Computed values

orthorhombic Tl₂AgSeBr in Pnma
functional: HSE06+D3
volume: 28.7 Å³/atom